Computed values

Task: estimate the PBEsol ΔSCF on r2SCAN+rVV10 geometries result for an O atom (bonded to H and C, and to Hf of the surface; donating an H bond to O) of intact adsorbed tBuOH on hydroxylated m-HfO2(-111) slab with 2.3 singly coordinated and 2.3 bridge-bonded OH groups per nm² of surface (coverage 0.76 × 10¹⁴ cm⁻²) (remark: its lab check passed, but had no case like this).
Answer: O 1s BE (vs. E_vac of the adsorbate-free surface, one-point calibration to experiment) 537.48 eV and ΔBE(O 1s) vs. the substrate peak 2.13 eV

Q: What does HSE06 ΔSCF on r2SCAN+rVV10 geometries give for a surface O atom (bonded to 2 Zn, and to In of the adsorbate; 0.2 Å above the adsorbate-free surface's top heavy atom) beside the adsorbed product of the step O-InEt2* + H2O → O-InEt(OH)* + C2H6 (earlier: InEt3 binds at O-H and loses Et as C2H6) on hydroxylated wurtzite ZnO(0001) (5.6 bridging OH/nm²) (coverage 0.92 × 10¹⁴ cm⁻²) (remark: its lab check passed, but had no case like this; the slab has an unscreened polarization field; the slab's own field lowers the top's lines by roughly 0.2 eV against the substrate's; the product may have lower forms)?
A: The O 1s BE (vs. E_vac of the adsorbate-free surface, one-point calibration to experiment) is 532.32 eV and the ΔBE(O 1s) vs. the substrate peak is -0.80 eV.

Task: estimate the r2SCAN ΔSCF on r2SCAN+rVV10 geometries result for a surface O atom (bonded to Si, and to W of the adsorbate; level with the adsorbate-free surface's top heavy atom) beside the adsorbed product of the step O-WF5* + N2H4 → O-WF4(NHNH2)* + HF (earlier: WF6 binds at O-H and loses F as HF) on α-cristobalite SiO2(101) with 4.9 single silanols per nm² (coverage 0.61 per nm²) (remark: its lab check passed, but had no case like this; the product may have lower forms).
Answer: O 1s BE (vs. E_vac of the adsorbate-free surface, one-point calibration to experiment) 537.81 eV, ΔBE(O 1s) vs. the substrate peak -0.16 eV, initial-state part of BE(O 1s) − BE(substrate O 1s) 0.56 eV and core-hole screening contribution to the O 1s BE shift relative to the substrate signal -0.72 eV

Task: estimate the r2SCAN ΔSCF on r2SCAN+rVV10 geometries result for a surface O atom (bonded to 3 La, and to Si of the adsorbate; 0.5 Å above the adsorbate-free surface's top heavy atom) beside reacted SiH2I2 (split into H2ISi (on La and O) and I (on La)) on bare hexagonal La2O3(0001) (coverage 0.83 per nm²) (remark: its lab check passed, but had no case like this; other products may be lower; a little less sure, as it converged slowly).
Answer: O 1s BE (vs. E_vac of the adsorbate-free surface, one-point calibration to experiment) 535.60 eV